Relaxed structures from a DFT study of interstitial F at the 90° Shockley partial in Si (Fd-3m)

They can include metastable forms and reference structures, such as a clean host or a free molecule. Learned potentials proposed many of the starting structures, and made any amorphous part.

The defect in the dipole's cell (FSi576, net moment 1 μB), relaxed in r2SCAN:
577
Lattice="18.8433 -18.9121 -0.0004 21.0148 18.9121 -0.0003 0 0 15.3992" pbc="T T T"
Si 16.448 -13.004 0.042
Si 23.085 -12.987 0.044
Si 18.664 -12.21 0.038
Si 25.256 -12.148 0.039
Si 11.926 -9.865 0.029
Si 7.474 -6.655 0.046
Si 9.706 -5.792 0.043
Si 30.658 3.439 -0.001
Si 30.691 5.833 0.009
Si 32.938 6.644 0.038
Si 26.249 9.059 0
Si 28.488 9.861 0.026
Si 15.175 12.177 0.032
Si 21.763 12.204 0.03
Si 17.368 12.958 0.015
Si 23.976 12.996 0.042
Si 17.302 15.296 0.038
Si 21.012 -16.152 0.093
Si 16.541 -15.363 0.086
Si 9.698 -3.375 0.065
Si 31.839 -2.917 0.05
Si 5.078 -2.748 0.101
Si 31.573 -0.636 0.13
Si 38.052 -0.408 0.132
Si 35.827 0.39 0.129
Si 35.341 2.725 0.09
Si 8.645 2.9 0.128
Si 4.343 3.572 0.098
Si 23.885 15.355 0.08
Si 19.462 16.14 0.072
Si 2.504 0.404 0.175
Si 4.755 -0.391 0.252
Si 9.093 0.622 0.527
Si 11.359 0.63 1.424
Si 15.735 -0.4 1.695
Si 28.818 -0.416 1.747
Si 24.638 0.403 1.733
Si 19.887 -3.552 1.836
Si 13.146 -3.479 1.823
Si 26.458 -3.543 1.843
Si 15.445 -2.746 1.822
Si 22.123 -2.742 1.832
Si 22.383 -0.39 1.772
Si 17.994 0.391 1.762
Si 18.274 2.741 1.821
Si 24.943 2.749 1.84
Si 11.772 2.913 1.785
Si 20.509 3.545 1.837
Si 27.238 3.49 1.847
Si 13.985 3.598 1.806
Si 14.048 5.938 1.846
Si 15.266 -9.885 1.925
Si 21.948 -9.84 1.92
Si 28.524 -9.783 1.871
Si 17.503 -9.084 1.916
Si 24.144 -9.025 1.914
Si 30.749 -6.76 1.87
Si 17.544 -6.714 1.877
Si 24.169 -6.678 1.88
Si 13.082 -5.861 1.877
Si 19.778 -5.914 1.872
Si 26.375 -5.891 1.864
Si 28.671 -2.788 1.857
Si 20.623 5.903 1.871
Si 27.318 5.868 1.889
Si 29.577 6.635 1.948
Si 16.254 6.703 1.868
Si 22.855 6.697 1.882
Si 9.687 6.81 1.863
Si 16.28 9.047 1.905
Si 22.896 9.059 1.917
Si 11.908 9.83 1.87
Si 18.482 9.841 1.915
Si 25.126 9.848 1.929
Si 17.699 -16.152 2.009
Si 19.894 -15.352 2.01
Si 19.786 -12.996 1.966
Si 15.268 -12.273 1.958
Si 21.984 -12.196 1.962
Si 10.808 -9.035 1.952
Si 10.825 -6.629 1.956
Si 6.321 -5.886 1.977
Si 32.928 -5.935 1.961
Si 32.891 -3.584 2.023
Si 6.253 -3.514 2.014
Si 35.104 -2.87 1.996
Si 8.472 -2.65 2.026
Si 31.684 2.643 1.983
Si 5.441 2.771 2.033
Si 34.048 3.361 1.995
Si 7.568 3.667 2.04
Si 34.043 5.785 1.968
Si 7.509 6 1.969
Si 29.599 9.036 1.952
Si 18.456 12.191 1.952
Si 25.11 12.217 1.963
Si 20.652 12.99 1.962
Si 20.56 15.344 2.002
Si 22.752 16.147 2.014
Si 35.029 -0.539 2.111
Si 1.444 -0.404 2.096
Si 39.058 0.403 2.082
Si 5.818 0.424 2.202
Si 31.003 0.358 2.153
F 33.468 -0.1 2.293
Si 8.095 -0.311 2.387
Si 12.372 -0.306 3.419
Si 14.663 0.404 3.595
Si 12.026 -2.649 3.74
Si 19.064 -0.406 3.696
Si 25.552 -0.397 3.718
Si 21.314 0.404 3.709
Si 27.752 0.369 3.654
Si 14.989 2.748 3.723
Si 17.211 3.537 3.75
Si 10.771 3.763 3.736
Si 18.626 -9.856 3.845
Si 25.223 -9.821 3.842
Si 14.158 -9.066 3.844
Si 20.841 -9.059 3.839
Si 27.419 -9.043 3.798
Si 14.192 -6.682 3.805
Si 20.869 -6.702 3.803
Si 27.419 -6.724 3.785
Si 29.637 -6.044 3.782
Si 16.444 -5.913 3.797
Si 23.081 -5.897 3.799
Si 29.643 -3.739 3.768
Si 16.545 -3.548 3.754
Si 23.173 -3.544 3.766
Si 18.804 -2.759 3.757
Si 25.386 -2.752 3.759
Si 28.292 2.687 3.812
Si 21.589 2.754 3.762
Si 23.846 3.548 3.77
Si 17.318 5.893 3.788
Si 23.958 5.91 3.805
Si 10.777 6.069 3.776
Si 12.995 6.747 3.775
Si 19.534 6.691 3.801
Si 26.21 6.682 3.819
Si 19.573 9.048 3.836
Si 12.999 9.068 3.795
Si 15.196 9.842 3.831
Si 21.787 9.844 3.847
Si 21.01 -16.155 3.943
Si 16.531 -15.37 3.914
Si 16.441 -13.011 3.884
Si 23.082 -12.991 3.893
Si 18.658 -12.216 3.881
Si 25.253 -12.155 3.887
Si 11.92 -9.872 3.871
Si 7.475 -6.656 3.896
Si 9.707 -5.793 3.893
Si 9.7 -3.376 3.914
Si 35.332 2.712 3.918
Si 30.628 3.418 3.936
Si 4.342 3.569 3.947
Si 30.674 5.818 3.904
Si 32.925 6.633 3.886
Si 26.249 9.06 3.851
Si 28.488 9.859 3.879
Si 15.172 12.178 3.874
Si 21.763 12.203 3.884
Si 17.364 12.963 3.896
Si 23.976 12.995 3.893
Si 23.886 15.355 3.933
Si 19.455 16.14 3.941
Si 31.76 -2.845 3.955
Si 5.079 -2.748 3.951
Si 38.034 -0.41 4.035
Si 2.503 0.402 4.03
Si 8.646 2.9 3.977
Si 17.291 15.302 3.953
Si 4.756 -0.392 4.102
Si 35.797 0.38 4.099
Si 31.138 -0.603 4.34
Si 9.097 0.622 4.376
Si 11.362 0.631 5.273
Si 28.95 -0.641 5.363
Si 15.735 -0.4 5.547
Si 17.995 0.39 5.617
Si 11.772 2.914 5.635
Si 28.518 -9.791 5.72
Si 30.734 -6.779 5.716
Si 17.55 -6.702 5.728
Si 24.148 -6.705 5.728
Si 13.083 -5.863 5.726
Si 19.781 -5.909 5.725
Si 26.351 -5.94 5.709
Si 19.884 -3.55 5.691
Si 26.395 -3.609 5.685
Si 13.148 -3.48 5.673
Si 28.6 -2.927 5.669
Si 15.445 -2.747 5.673
Si 22.115 -2.743 5.692
Si 22.333 -0.389 5.662
Si 24.557 0.421 5.652
Si 18.273 2.739 5.673
Si 24.92 2.761 5.709
Si 20.508 3.544 5.691
Si 27.21 3.519 5.732
Si 13.985 3.599 5.656
Si 14.047 5.938 5.695
Si 20.623 5.902 5.723
Si 16.253 6.705 5.715
Si 22.854 6.697 5.735
Si 9.684 6.805 5.713
Si 11.901 9.816 5.719
Si 13.082 -13.034 5.813
Si 19.779 -13.001 5.813
Si 15.309 -12.223 5.804
Si 21.977 -12.204 5.81
Si 15.287 -9.852 5.773
Si 21.937 -9.852 5.769
Si 17.518 -9.065 5.765
Si 10.81 -9.037 5.8
Si 24.132 -9.045 5.763
Si 10.827 -6.63 5.804
Si 32.912 -5.969 5.799
Si 6.323 -5.886 5.827
Si 31.93 2.676 5.846
Si 34.168 3.505 5.839
Si 27.308 5.888 5.756
Si 7.506 5.997 5.819
Si 29.569 6.647 5.819
Si 16.278 9.05 5.751
Si 29.598 9.043 5.81
Si 22.897 9.059 5.769
Si 18.482 9.836 5.769
Si 25.127 9.847 5.782
Si 18.458 12.184 5.813
Si 25.112 12.217 5.813
Si 20.651 12.991 5.815
Si 17.686 -16.153 5.851
Si 19.885 -15.355 5.854
Si 32.854 -3.635 5.855
Si 6.255 -3.514 5.863
Si 34.995 -2.777 5.854
Si 8.475 -2.65 5.875
Si 5.442 2.77 5.881
Si 7.568 3.665 5.889
Si 20.56 15.346 5.86
Si 22.753 16.147 5.867
Si 1.45 -0.404 5.955
Si 34.602 -0.434 5.973
Si 5.823 0.424 6.049
Si 39.067 0.407 5.953
Si 32.298 0.334 6.12
Si 8.098 -0.311 6.234
Si 12.372 -0.306 7.269
Si 28.007 0.313 7.35
Si 14.662 0.404 7.447
Si 25.717 -0.397 7.498
Si 27.419 -9.047 7.65
Si 27.421 -6.727 7.637
Si 29.641 -6.05 7.635
Si 16.447 -5.91 7.649
Si 23.091 -5.891 7.65
Si 29.643 -3.746 7.606
Si 16.543 -3.546 7.607
Si 23.188 -3.535 7.618
Si 18.801 -2.757 7.614
Si 25.407 -2.744 7.603
Si 12.027 -2.65 7.589
Si 19.048 -0.404 7.564
Si 21.29 0.407 7.589
Si 14.987 2.75 7.574
Si 28.374 2.66 7.611
Si 21.582 2.757 7.621
Si 17.209 3.536 7.599
Si 23.837 3.556 7.637
Si 10.77 3.762 7.586
Si 17.316 5.892 7.635
Si 10.775 6.068 7.627
Si 12.994 6.746 7.625
Si 12.998 9.066 7.646
Si 16.45 -12.998 7.735
Si 23.081 -12.991 7.741
Si 18.666 -12.209 7.733
Si 25.253 -12.156 7.737
Si 11.926 -9.86 7.724
Si 18.633 -9.849 7.696
Si 25.222 -9.823 7.692
Si 14.164 -9.058 7.694
Si 20.847 -9.054 7.69
Si 7.476 -6.652 7.749
Si 14.194 -6.676 7.657
Si 20.877 -6.696 7.655
Si 9.709 -5.793 7.742
Si 30.706 5.797 7.738
Si 23.954 5.916 7.663
Si 19.532 6.689 7.652
Si 26.205 6.691 7.682
Si 32.943 6.652 7.737
Si 19.573 9.044 7.688
Si 26.248 9.067 7.708
Si 15.195 9.839 7.679
Si 21.786 9.844 7.697
Si 28.488 9.865 7.734
Si 15.168 12.175 7.718
Si 21.765 12.203 7.733
Si 17.347 12.993 7.729
Si 23.978 12.996 7.742
Si 21.009 -16.153 7.788
Si 16.55 -15.359 7.771
Si 9.702 -3.376 7.763
Si 31.775 -2.878 7.796
Si 5.082 -2.747 7.8
Si 37.951 -0.403 7.849
Si 35.351 2.746 7.776
Si 8.645 2.9 7.828
Si 30.713 3.381 7.752
Si 4.341 3.569 7.794
Si 17.255 15.345 7.772
Si 23.89 15.354 7.782
Si 19.432 16.153 7.779
Si 2.52 0.407 7.876
Si 35.68 0.387 7.878
Si 4.767 -0.39 7.951
Si 31.333 -0.595 8.159
Si 9.097 0.623 8.226
Si 11.361 0.631 9.123
Si 29.082 -0.603 9.181
Si 15.727 -0.399 9.403
Si 26.437 -3.577 9.529
Si 13.146 -3.478 9.525
Si 19.894 -3.545 9.542
Si 28.656 -2.887 9.511
Si 15.443 -2.746 9.526
Si 22.13 -2.738 9.541
Si 22.406 -0.389 9.489
Si 17.982 0.393 9.477
Si 24.672 0.402 9.453
Si 18.266 2.743 9.526
Si 24.96 2.75 9.542
Si 11.771 2.914 9.486
Si 20.5 3.546 9.545
Si 27.263 3.482 9.549
Si 13.983 3.601 9.507
Si 14.045 5.941 9.548
Si 15.292 -9.844 9.624
Si 21.946 -9.843 9.62
Si 28.518 -9.792 9.573
Si 17.523 -9.059 9.616
Si 24.142 -9.034 9.613
Si 30.737 -6.78 9.57
Si 17.556 -6.696 9.579
Si 24.165 -6.69 9.578
Si 32.919 -5.979 9.65
Si 13.083 -5.86 9.578
Si 19.788 -5.904 9.576
Si 26.371 -5.916 9.559
Si 20.62 5.902 9.575
Si 27.329 5.864 9.59
Si 16.253 6.701 9.564
Si 22.849 6.702 9.588
Si 9.683 6.804 9.564
Si 16.28 9.043 9.596
Si 22.895 9.063 9.62
Si 11.901 9.816 9.572
Si 18.478 9.844 9.61
Si 25.124 9.854 9.633
Si 18.45 12.197 9.644
Si 17.7 -16.147 9.701
Si 19.895 -15.35 9.706
Si 13.09 -13.022 9.667
Si 19.787 -12.994 9.664
Si 15.317 -12.215 9.657
Si 21.984 -12.197 9.661
Si 10.813 -9.032 9.652
Si 10.827 -6.627 9.656
Si 6.322 -5.881 9.676
Si 32.865 -3.647 9.704
Si 6.256 -3.511 9.712
Si 35.001 -2.767 9.703
Si 8.476 -2.65 9.724
Si 31.957 2.659 9.703
Si 5.438 2.77 9.732
Si 34.181 3.518 9.693
Si 7.565 3.666 9.74
Si 7.505 5.997 9.67
Si 29.588 6.632 9.653
Si 29.605 9.036 9.654
Si 25.112 12.222 9.664
Si 20.648 12.995 9.657
Si 20.554 15.35 9.693
Si 22.748 16.149 9.707
Si 1.441 -0.402 9.777
Si 34.648 -0.417 9.841
Si 39.054 0.408 9.751
Si 5.827 0.425 9.9
Si 32.365 0.319 10.012
Si 8.101 -0.31 10.086
Si 12.365 -0.306 11.122
Si 28.092 0.306 11.219
Si 25.778 -0.392 11.347
Si 14.654 0.405 11.299
Si 12.024 -2.649 11.441
Si 19.075 -0.403 11.401
Si 21.332 0.403 11.415
Si 14.985 2.749 11.425
Si 10.769 3.763 11.437
Si 18.639 -9.842 11.546
Si 25.226 -9.817 11.543
Si 14.168 -9.054 11.546
Si 20.854 -9.047 11.541
Si 27.422 -9.038 11.501
Si 14.196 -6.673 11.507
Si 20.886 -6.689 11.504
Si 27.429 -6.717 11.488
Si 29.648 -6.034 11.487
Si 16.45 -5.907 11.499
Si 23.101 -5.883 11.499
Si 29.662 -3.727 11.462
Si 16.548 -3.543 11.457
Si 23.209 -3.526 11.466
Si 18.808 -2.754 11.461
Si 25.434 -2.733 11.45
Si 28.395 2.66 11.464
Si 21.594 2.755 11.46
Si 17.205 3.541 11.453
Si 23.852 3.547 11.466
Si 17.313 5.897 11.489
Si 23.96 5.91 11.503
Si 10.775 6.069 11.478
Si 19.53 6.692 11.499
Si 26.212 6.682 11.512
Si 12.992 6.751 11.479
Si 19.572 9.047 11.529
Si 12.995 9.073 11.503
Si 26.25 9.061 11.549
Si 15.2 9.826 11.526
Si 21.784 9.847 11.546
Si 21.007 -16.152 11.642
Si 16.565 -15.35 11.622
Si 16.46 -12.99 11.587
Si 23.082 -12.989 11.593
Si 18.674 -12.202 11.584
Si 25.254 -12.152 11.589
Si 11.929 -9.854 11.576
Si 7.475 -6.65 11.594
Si 9.708 -5.793 11.593
Si 9.699 -3.376 11.615
Si 31.803 -2.883 11.646
Si 5.08 -2.746 11.647
Si 35.372 2.756 11.624
Si 30.729 3.387 11.596
Si 4.34 3.57 11.647
Si 30.714 5.802 11.585
Si 32.95 6.66 11.589
Si 28.488 9.867 11.572
Si 15.18 12.155 11.56
Si 21.763 12.205 11.577
Si 17.355 12.985 11.573
Si 23.976 12.998 11.591
Si 17.271 15.336 11.609
Si 23.887 15.357 11.626
Si 19.445 16.15 11.622
Si 38.019 -0.399 11.679
Si 2.508 0.405 11.711
Si 35.789 0.409 11.693
Si 8.644 2.901 11.678
Si 4.758 -0.39 11.793
Si 31.395 -0.596 12.017
Si 9.093 0.623 12.079
Si 11.357 0.631 12.976
Si 29.16 -0.588 13.095
Si 15.733 -0.399 13.245
Si 22.42 -0.387 13.333
Si 17.993 0.392 13.313
Si 24.689 0.403 13.292
Si 11.77 2.913 13.336
Si 28.519 -9.785 13.424
Si 30.732 -6.756 13.434
Si 17.559 -6.694 13.428
Si 24.172 -6.683 13.429
Si 13.083 -5.861 13.428
Si 19.792 -5.901 13.424
Si 26.379 -5.905 13.411
Si 26.455 -3.564 13.383
Si 13.146 -3.479 13.374
Si 19.902 -3.542 13.389
Si 28.675 -2.865 13.372
Si 15.444 -2.746 13.373
Si 22.14 -2.735 13.387
Si 18.273 2.742 13.371
Si 24.954 2.752 13.383
Si 20.509 3.546 13.387
Si 27.244 3.497 13.377
Si 13.983 3.6 13.357
Si 14.046 5.939 13.397
Si 20.623 5.904 13.42
Si 27.322 5.874 13.43
Si 16.251 6.707 13.419
Si 22.855 6.698 13.431
Si 9.684 6.809 13.415
Si 11.898 9.834 13.428
Si 13.1 -13.015 13.518
Si 19.785 -12.994 13.517
Si 15.324 -12.21 13.508
Si 21.983 -12.195 13.513
Si 15.295 -9.841 13.475
Si 21.948 -9.841 13.471
Si 17.526 -9.057 13.467
Si 10.812 -9.034 13.503
Si 24.144 -9.028 13.464
Si 10.827 -6.628 13.507
Si 32.935 -6.007 13.492
Si 6.321 -5.885 13.525
Si 32.901 -3.689 13.529
Si 35.027 -2.788 13.541
Si 31.975 2.692 13.548
Si 34.198 3.529 13.543
Si 7.506 5.999 13.52
Si 29.575 6.653 13.483
Si 29.6 9.048 13.494
Si 16.278 9.051 13.455
Si 22.896 9.06 13.466
Si 18.483 9.835 13.457
Si 25.127 9.848 13.478
Si 18.46 12.182 13.485
Si 25.11 12.218 13.511
Si 20.653 12.992 13.506
Si 20.564 15.347 13.539
Si 17.693 -16.148 13.561
Si 19.891 -15.35 13.562
Si 6.252 -3.513 13.562
Si 8.472 -2.65 13.575
Si 1.458 -0.401 13.63
Si 34.78 -0.427 13.624
Si 39.081 0.41 13.601
Si 5.44 2.771 13.582
Si 7.566 3.667 13.59
Si 22.756 16.149 13.556
Si 5.815 0.424 13.749
Si 32.574 0.387 13.734
Si 8.092 -0.311 13.936
Si 12.37 -0.306 14.97
Si 28.084 0.34 15.071
Si 14.661 0.404 15.145
Si 19.067 -0.404 15.243
Si 25.771 -0.388 15.203
Si 21.319 0.404 15.25
Si 27.431 -6.704 15.343
Si 16.446 -5.911 15.347
Si 23.099 -5.882 15.349
Si 29.659 -3.671 15.343
Si 16.546 -3.546 15.304
Si 23.209 -3.526 15.316
Si 18.805 -2.756 15.306
Si 25.436 -2.729 15.303
Si 12.024 -2.649 15.29
Si 14.989 2.749 15.272
Si 28.354 2.691 15.296
Si 21.593 2.755 15.308
Si 17.21 3.538 15.299
Si 23.853 3.546 15.314
Si 10.77 3.763 15.286
Si 17.317 5.895 15.337
Si 10.776 6.069 15.327
Si 12.994 6.748 15.326
Si 19.533 6.692 15.349
Si 12.999 9.07 15.347
Si 18.633 -9.849 15.397
Si 25.229 -9.812 15.394
Si 14.162 -9.061 15.396
Si 20.849 -9.05 15.391
Si 27.425 -9.028 15.352
Si 14.194 -6.678 15.358
Si 20.883 -6.692 15.354
Si 29.643 -5.993 15.355
Si 23.959 5.909 15.352
Si 26.212 6.679 15.364
Si 19.573 9.049 15.383
Si 15.197 9.841 15.388
Si 21.787 9.845 15.395
